- rhombohedral CaMg2Zn2In2 (space group R-3m, no. 166): DFT (r2SCAN) dNN(Zn–In) 2.66 angstrom, dNN(Mg–In) 3.00 angstrom, dNN(Ca–Zn) 3.32 angstrom
- cubic CmO2 (space group Fm-3m, no. 225): DFT (r2SCAN) unscreened free-carrier plasma energy ħω_p 2.60 eV, energy of the lowest-lying plasmon 1.46 eV, width of the transparency window above the plasmon 0.16 eV, percentage of solar radiation absorbed by an opaque slab 67 %, T_lum (film thickness 10 nm) 73 %, mean interband ε″ (800–2500 nm) 3.5
- trigonal KCrVCl6 (space group P-31c, no. 163): r²SCAN+U+rVV10 average volume per atom 25.8 Å3/atom
- tetragonal SrCu2Si2 (space group I4/mmm, no. 139): DFT (r2SCAN) shear modulus G 61.9 GPa, elastic modulus (E) 152 GPa, transverse contraction ratio 0.23, crystal density 5.21 g/cm^3, modulus of hydrostatic compression 92.0 GPa, universal anisotropy factor AU 0.14
- tetragonal TaPd12Zn3 (space group P4/mmm, no. 123): DFT (r2SCAN) avg. Bader vol. (Ta) 12.5 Å^3, avg. Bader vol. (Pd) 15.7 Å^3, avg. Bader vol. (Zn) 11.4 Å^3
- cubic Hf3Pt3As4 (space group I-43d, no. 220): r²SCAN shifted to the HSE06 gap long-wavelength refractive index 4.45, ε∞ 19.8, refractive index n (λ = 589 nm) 6.57, energy at which direct absorption first reaches 1 per micrometre 1.86 eV, calculated absorption onset energy minus bandgap 0.21 eV, energy at which direct absorption first reaches 10 per micrometre 1.89 eV
- monoclinic TlCdVO4 (space group P21/m, no. 11): r²SCAN+rVV10 dNN(V–O) 1.67 angstrom, dNN(Cd–O) 2.23 angstrom, dNN(Tl–O) 2.51 angstrom
- orthorhombic Mg2In3Sn (space group Fmmm, no. 69): DFT (r2SCAN) lightness (L*) 94, CIE a* -1, b* 5, chroma in the CIE L*a*b* colour space 6
- orthorhombic Ca2LaAu2 (space group Pmmn, no. 59): DFT (r2SCAN) ΔEf -0.68 eV per atom
- orthorhombic Hf2ZrNiIr2Al3 (space group Amm2, no. 38): DFT (r2SCAN) ε2^inter(0.5 eV) 52, ε2^inter(0.75 eV) 24, ε2^inter(1 eV) 23, ε2^inter(1.25 eV) 25, ε2^inter(1.5 eV) 36, ε2^inter(2 eV) 20
- Ni6Ge2Sb (space group P-62m): DFT (r2SCAN) unscreened free-carrier plasma energy ħω_p 4.08 eV, lowest unscreened intraband plasma energy over electric-field directions 3.95 eV, energy of the lowest-lying plasmon 19.92 eV, −ε′/ε″ (633 nm) 0.28, percentage of solar radiation absorbed by an opaque slab 43 %, T_lum (film thickness 10 nm) 32 %
- orthorhombic VRh2Cu (space group Pmmn, no. 59): DFT (r2SCAN) ε2^inter(3 eV) 25, ε2^inter(5 eV) 7.3
- tetragonal Ba2PuHfN4 (space group P4mm, no. 99): hybrid DFT (HSE06) calculated energy gap 1.37 eV
- Hg2AsCl2 (space group C2/m): r²SCAN+rVV10 elastic stiffness C44 20.7 GPa, elastic stiffness C55 15.0 GPa, elastic stiffness C66 1.2 GPa, elastic stiffness C15 5.9 GPa, elastic stiffness C25 6.9 GPa, elastic stiffness C35 7.5 GPa
- rhombohedral Sm6US12 (space group R-3, no. 148): hybrid DFT (HSE06) (remark: 4f levels left out) calculated energy gap 2.04 eV
- cubic Sc6In2B (space group Fm-3m, no. 225): DFT (r2SCAN) N_3d(EF) of Sc in states/(eV·Sc atom) 1.00, N_5s(EF) of In in states/(eV·In atom) 0.002, N_5p(EF) of In in states/(eV·In atom) 0.10, N_2p(EF) of B in states/(eV·B atom) 0.032
- orthorhombic AgAlTe2 (space group Pmn21, no. 31): r²SCAN+rVV10 hydrostatic pressure coefficient of the energy gap 68.1 meV/GPa, calculated bandgap volume deformation potential αV -3.03 eV, calculated direct band gap deformation potential ∂Eg,dir/∂ln V -3.07 eV, modulus of hydrostatic compression 44.5 GPa
- orthorhombic DyNi4Si (space group Cmmm, no. 65): DFT (r2SCAN) σ_abs/V for a small spherical nanoparticle in water at λ = 400–700 nm 22 μm²/μm³, σ_abs/V for a small spherical nanoparticle in water at λ = 700–1350 nm 4.2 μm²/μm³
- orthorhombic BaCaZnSe3 (space group Cmcm, no. 63): r²SCAN+rVV10 electron DOS mass mde 0.50 m0, conduction band effective density of states Nc at 300 K 8.8e+18 cm^-3, energy difference between the first and second conduction bands 0.30 eV, effective mass (holes) 0.84 m0, valence-band density-of-states effective mass 1.0 m0, 300 K effective density of valence-band states NV 2.6e+19 cm^-3
- tetragonal PtAu8 (space group I4/mmm, no. 139): DFT (r2SCAN) elastic stiffness C11 212 GPa, elastic stiffness C12 138 GPa, elastic stiffness C13 153 GPa, elastic stiffness C33 186 GPa, elastic stiffness C44 36.5 GPa, elastic stiffness C66 14.8 GPa
- monoclinic Li2ThTe3 (space group C2/m, no. 12): r²SCAN+rVV10 Th 6d PDOS per atom integrated over occupied states 2.4, Th 5f PDOS per atom integrated over occupied states 0.6, thorium 5f band centre (filled states only, valence band top at zero) -0.89 eV, Te 5s PDOS per atom integrated over occupied states 1.7, tellurium 5s band centre (filled states only, valence band top at zero) -9.94 eV, Te 5p PDOS per atom integrated over occupied states 4.7
- cubic LaPd7O12 (space group Im-3, no. 204): hybrid DFT (HSE06) calculated band gap in one spin channel 0.84 eV
- BiRhF6 (space group R-3): DFT (r2SCAN) elastic stiffness C15 -8.3 GPa
- triclinic C12H22CdCl2N4S2 (space group P-1, no. 2): r²SCAN+rVV10 calculated direct band gap deformation potential ∂Eg,dir/∂ln V -1.28 eV, modulus of hydrostatic compression 13.9 GPa